{"formula": "uncoated rutile-phase SnO2(110)", "case": "ordered monolayer of the phosphonic acid C4H11O3P (R-PO(OH)2 → RPO3H* + H*, R = butyl, H* on a surface anion), packing density 4.66 molecules/nm², 2 per supercell", "xc": "rev-vdW-DF2", "remark": "this kind of calculation missed its lab check; sensitive to the slab's thickness; such changes were mostly too negative; not every molecule is bonded to the surface; protons moved, so the layer isn't quite the equation's product", "change in work function on coating (the step in the vacuum level, with no band bending) [eV]": -2.18}
{"formula": "bare Ti(0001) surface", "case": "ordered monolayer of the thiol C18H38S (R-SH → RS* + ½ H2, R = octadecyl), packing density 5.39 molecules/nm², 2 per supercell", "xc": "BEEF-vdW on rev-vdW-DF2 geometries", "remark": "this kind of calculation missed its lab check; r2SCAN+rVV10's magnetism here may be an artefact; such changes were mostly too negative; without spin, though the layer may be magnetic", "change in work function on coating [eV]": -2.02}
{"formula": "bare Pt(111) surface", "case": "ordered monolayer of the alcohol C10H5F17O (R-OH → RO* + ½ H2, R = 1H,1H,2H,2H-perfluorodecyl), packing density 3 molecules/nm², 1 per supercell", "xc": "optB88-vdW on rev-vdW-DF2 geometries", "remark": "this kind of calculation missed its lab check; such changes were mostly too negative; noisy by about 0.05 eV", "change in work function on coating [eV]": -0.29}
{"formula": "bare Ta(110) surface", "case": "ordered monolayer of the phosphonic acid C11H25O4P (R-PO(OH)2 → RPO3H* + ½ H2, R = 11-hydroxyundecyl), packing density 3.72 molecules/nm², 2 per supercell", "xc": "r²SCAN+rVV10 on rev-vdW-DF2 geometries", "remark": "this kind of calculation missed its lab check; such changes were mostly too negative", "change in work function on coating [eV]": -2.53}
{"formula": "bare monoclinic HfO2(001)", "case": "ordered monolayer of the phosphonic acid C11H23O3P (R-PO(OH)2 → RPO3H* + H*, R = undec-10-enyl, H* on a surface anion), 2.53 molecules per nm², 2 per cell", "xc": "optB88-vdW on rev-vdW-DF2 geometries", "remark": "this kind of calculation missed its lab check; such changes were mostly too negative; the surface may rebuild to a lower form; protons moved, so the layer isn't quite the equation's product; includes a rearrangement of the surface", "change in work function on coating (the step in the vacuum level, with no band bending) [eV]": -1.89}
{"formula": "clean wurtzite ZnO(10-10) slab", "case": "ordered monolayer of the sulfonic acid C8H18O3S (R-SO3H → RSO3* + H*, R = octyl, H* on a surface anion), packing density 2.39 molecules/nm², 2 per supercell", "xc": "rev-vdW-DF2", "remark": "this kind of calculation missed its lab check; such changes were mostly too negative", "change in work function on coating (the step in the vacuum level, with no band bending) [eV]": 0.25}
{"formula": "hydroxylated α-Al2O3(0001), with 15.3 bridging OH per nm²", "case": "ordered monolayer of the aminosilane C15H35NOSi (O-H* + R-SiMe2(NMe2) → O-SiMe2R* + HNMe2, R = 11-hydroxyundecyl), 3.41 molecules per nm², 2 per cell", "xc": "rev-vdW-DF2", "remark": "this kind of calculation missed its lab check; such changes were mostly too negative", "change in work function on coating (the step in the vacuum level, with no band bending) [eV]": 0.09}
{"formula": "bare Ir(111) surface", "case": "ordered monolayer of the thiol C11H24S (R-SH → RS* + ½ H2, R = undecyl), packing density 3.93 molecules/nm², 1 per supercell", "xc": "rev-vdW-DF2", "remark": "this kind of calculation missed its lab check; such changes were mostly too negative", "change in work function on coating [eV]": -1.96}
{"formula": "bare Cu(100)", "case": "ordered monolayer of the phosphonic acid C6H6F9O3P (R-PO(OH)2 → RPO3H* + ½ H2, R = 1H,1H,2H,2H-perfluorohexyl), 2.63 molecules per nm², 1 per cell", "xc": "rev-vdW-DF2", "remark": "this kind of calculation missed its lab check; such changes were mostly too negative", "change in work function on coating [eV]": -0.67}
{"formula": "bare (110)-oriented NiAl surface", "case": "ordered monolayer of the carboxylic acid C19H38O2 (R-COOH → RCOO* + ½ H2, R = octadecyl), packing density 4.33 molecules/nm², 1 per supercell", "xc": "rev-vdW-DF2", "remark": "this kind of calculation missed its lab check; such changes were mostly too negative", "change in work function on coating [eV]": -1.78}
{"formula": "4H-SiC(0001), with one OH on each top Si atom", "case": "ordered monolayer of the aminosilane C12H29NSi (O-H* + R-SiMe2(NMe2) → O-SiMe2R* + HNMe2, R = octyl), packing density 3.05 molecules/nm², 1 per supercell", "xc": "optB88-vdW on rev-vdW-DF2 geometries", "remark": "this kind of calculation missed its lab check; on the hexagonally stacked one of this polytype's two terraces; such changes were mostly too negative; the uncoated slab has two close forms, which differ in work function", "change in work function on coating (the step in the vacuum level, with no band bending) [eV]": -0.07}
{"formula": "bare Al(111) surface", "case": "ordered monolayer of the carboxylic acid C7H6O2 (R-COOH → RCOO* + ½ H2, R = phenyl), packing density 3.63 molecules/nm², 1 per supercell", "xc": "optB88-vdW on rev-vdW-DF2 geometries", "remark": "this kind of calculation missed its lab check; such changes were mostly too negative; noisy by about 0.05 eV; a thicker slab binds a little more weakly", "change in work function on coating [eV]": -1.57}
{"formula": "bare β-Ga2O3(010)", "case": "ordered monolayer of the sulfonic acid C6H6O3S (R-SO3H → RSO3* + H*, R = phenyl, H* on a surface anion), 2.91 molecules per nm², 2 per cell", "xc": "BEEF-vdW on rev-vdW-DF2 geometries", "remark": "this kind of calculation missed its lab check; such changes were mostly too negative", "change in work function on coating (the step in the vacuum level, with no band bending) [eV]": -0.79}
{"formula": "bare Ag(111)", "case": "ordered monolayer of the carboxylic acid C3H6O2 (R-COOH → RCOO* + ½ H2, R = ethyl), 3.97 molecules per nm², 2 per cell", "xc": "r²SCAN+rVV10 on rev-vdW-DF2 geometries", "remark": "this kind of calculation missed its lab check; such changes were mostly too negative", "change in work function on coating [eV]": -0.41}
{"formula": "Si(111), with one OH on each top Si atom", "case": "ordered monolayer of the aminosilane C10H17NSi (O-H* + R-SiMe2(NMe2) → O-SiMe2R* + HNMe2, R = phenyl), packing density 2.61 molecules/nm², 2 per supercell", "xc": "BEEF-vdW on rev-vdW-DF2 geometries", "remark": "this kind of calculation missed its lab check; such changes were mostly too negative", "change in work function on coating (the step in the vacuum level, with no band bending) [eV]": -0.14}
{"formula": "bare Re(0001) surface", "case": "ordered monolayer of the thiol C10H5F17S (R-SH → RS* + ½ H2, R = 1H,1H,2H,2H-perfluorodecyl), packing density 2.54 molecules/nm², 1 per supercell", "xc": "optB88-vdW on rev-vdW-DF2 geometries", "remark": "this kind of calculation missed its lab check; such changes were mostly too negative; noisy by about 0.05 eV", "change in work function on coating [eV]": -0.70}
{"formula": "uncoated rutile-phase TiO2(110)", "case": "ordered monolayer of the carboxylic acid C12H24O3 (R-COOH → RCOO* + H*, R = 11-hydroxyundecyl, H* on a surface anion), packing density 5.23 molecules/nm², 2 per supercell", "xc": "r²SCAN+rVV10 on rev-vdW-DF2 geometries", "remark": "this kind of calculation missed its lab check; sensitive to the slab's thickness; such changes were mostly too negative; not every molecule is bonded to the surface; protons moved, so the layer isn't quite the equation's product", "change in work function on coating (the step in the vacuum level, with no band bending) [eV]": -2.56}
{"formula": "bare Ru(0001) surface", "case": "ordered monolayer of C6H6O (R-OH → RO* + ½ H2, R = phenyl), packing density 4.54 molecules/nm², 2 per supercell", "xc": "BEEF-vdW on rev-vdW-DF2 geometries", "remark": "this kind of calculation missed its lab check; such changes were mostly too negative", "change in work function on coating [eV]": -1.14}
{"formula": "bare Rh(111) surface", "case": "ordered monolayer of the phosphonic acid C11H25O4P (R-PO(OH)2 → RPO3H* + ½ H2, R = 11-hydroxyundecyl), packing density 4.6 molecules/nm², 2 per supercell", "xc": "r²SCAN+rVV10 on rev-vdW-DF2 geometries", "remark": "this kind of calculation missed its lab check; such changes were mostly too negative", "change in work function on coating [eV]": -1.62}
{"formula": "clean monoclinic ZrO2(-111)", "case": "ordered monolayer of the thiol C11H25NS (R-SH → RS* + H*, R = 11-aminoundecyl, H* on a surface anion), packing density 2.25 molecules/nm², 1 per supercell", "xc": "rev-vdW-DF2", "remark": "this kind of calculation missed its lab check; such changes were mostly too negative", "change in work function on coating (the step in the vacuum level, with no band bending) [eV]": -1.39}
{"formula": "bare (110)-oriented RuAl surface", "case": "ordered monolayer of the amine C8H19N (R-NH2 → RNH2*, R = octyl), packing density 5.32 molecules/nm², 2 per supercell", "xc": "r²SCAN+rVV10 on rev-vdW-DF2 geometries", "remark": "this kind of calculation missed its lab check; r2SCAN+rVV10's magnetism here may be an artefact; such changes were mostly too negative; its size may be too small, as electrons may leak into the layer", "change in work function on coating [eV]": -3.25}
{"formula": "bare Mo(110) surface", "case": "ordered monolayer of the phosphonic acid C6H2F5O3P (R-PO(OH)2 → RPO3H* + ½ H2, R = pentafluorophenyl), packing density 2.86 molecules/nm², 1 per supercell", "xc": "optB88-vdW on rev-vdW-DF2 geometries", "remark": "this kind of calculation missed its lab check; such changes were mostly too negative; noisy by about 0.05 eV", "change in work function on coating [eV]": -0.74}
{"formula": "bare (10-10)-oriented GaN surface", "case": "ordered monolayer of the sulfonic acid C4H10O3S (R-SO3H → RSO3* + H*, R = butyl, H* on a surface anion), packing density 2.43 molecules/nm², 2 per supercell", "xc": "BEEF-vdW on rev-vdW-DF2 geometries", "remark": "this kind of calculation missed its lab check; such changes were mostly too negative", "change in work function on coating (the step in the vacuum level, with no band bending) [eV]": -0.17}
{"formula": "bare Co(0001) surface", "case": "ordered monolayer of the thiol C12H26S (R-SH → RS* + ½ H2, R = dodecyl), packing density 5.44 molecules/nm², 2 per supercell", "xc": "rev-vdW-DF2", "remark": "this kind of calculation missed its lab check; such changes were mostly too negative", "change in work function on coating [eV]": -1.77}